{"formula": "orthorhombic Sc2SeS2", "sg": "Immm", "xc": "DFT (r2SCAN)", "static permittivity": 18}
{"formula": "I-Cu2MoS4", "xc": "r2SCAN+rVV10", "remark": "without LO-TO splitting", "top optical phonon [cm⁻¹]": 456}